Formula & Symmetry & System & Method & Remark & Result \\
\hline
amorphous Si$_{3}$N$_{4}$ surface with 4.3 NH$_{2}$ nm⁻² and 4.3 NH nm⁻² & - & tetrakis(dimethylamido)molybdenum adsorbed on a full inhibitor layer of acetylacetone (enol) (bound by Hacac + NH2* → C5H7O2* + NH3; 3.4 per nm²), less one molecule per cell,, surface cell area 1.16 nm², p = 10 Pa & transition-state theory on optB88-vdW//r2SCAN+rVV10 & not checked against measurements; one patch of a glass that a learned potential made; the slab has a lower form; with estimated vibrations & log10 of the equilibrium fractional coverage by the intact molecule, ignoring reactions (250 °C) -3.8 \\
lithium strontium antimonide Li$_{4}$Sr$_{3}$Sb$_{4}$ & Immm & r2SCAN-relaxed structure, a < b < c & r2SCAN + SOC + Boltzmann transport with a constant mean free path & not checked against measurements; without dispersion, so weakly bound layers or chains may lie too far apart & transverse orbital magnetoresistance Δρ/ρ (averaged over three axes, with field times mean free path at 100 T nm) 2.6 %; transverse orbital magnetoresistance Δρ/ρ (averaged over three axes, with field times mean free path at 1000 T nm) 120 %; longitudinal orbital magnetoresistance Δρ/ρ (averaged over three axes, with field times mean free path at 100 T nm) 0.47 %; longitudinal orbital magnetoresistance Δρ/ρ (averaged over three axes, with field times mean free path at 1000 T nm) 5.9 % \\